- an isolated pair of neutral N atoms, lowest electronic state found, head-on collision, by centre-of-mass energy: scalar-relativistic MP2 (remark: not checked against measurements) r_min(E = 1 eV) 0.827 angstrom, r_min(E = 3 eV) 0.810 angstrom, r_min(E = 10 eV) 0.763 angstrom, r_min(E = 30 eV) 0.680 angstrom, r_min(E = 100 eV) 0.543 angstrom, r_min(E = 300 eV) 0.3858 angstrom
- gas-phase reaction WO2Cl2 + NH3 → WO2Cl(NH2) + HCl: ωB97M-V//PBE0-D3(BJ) (remark: not checked against measurements) ΔH(298 K) of reaction 27.2 kJ mol⁻¹, Δ_rG (298 K, 1 bar) 27 kJ mol⁻¹, Δ_rG (500 K, 1 bar) 27 kJ mol⁻¹, Δ_rG (700 K, 1 bar) 25 kJ mol⁻¹
- RuAl [No. 221], under a constant hydrostatic pressure of 8 GPa, in tension along [111], other stresses relaxed, stress and strain counted from the hydrostatic state: r²SCAN (remark: run without spin, though a magnetic state lies lower at the highest stress; past the first instability in r2SCAN) ΔH at tensile strain ε = 15% 205.7 meV per atom, ΔH at tensile strain ε = 17.5% 257.6 meV per atom, ΔH at tensile strain ε = 20% 309.2 meV per atom, ΔH at tensile strain ε = 22.5% 359.9 meV per atom, ΔH at tensile strain ε = 25% 409.9 meV per atom, ΔH at tensile strain ε = 27.5% 459.4 meV per atom
- ordered Hf0.5Zr0.5O2 [No. 7], nitrogen-for-oxygen substitution (NO), polar orthorhombic phase, Hf and Zr in alternate (001) planes, charge +3, on the O site with 2 Zr at 2.04 to 2.16 Å and 1 Hf at 2.13 Å, atom: Hf with 6 O at 2.05 to 2.13 Å and 1 N at 2.19 Å, 2.2 Å from the defect: r2SCAN ΔSCF (remark: such values missed their lab check, which had only other elements; the frozen core may make Hf's shifts 10 to 20% too large) Hf 4f core-level shift (CLS) referenced to the ideal bulk crystal 0.23 eV, initial-state contribution to the Hf 4f core-level shift relative to the perfect crystal 0.28 eV, final-state contribution to the Hf 4f core-level shift relative to the perfect crystal -0.05 eV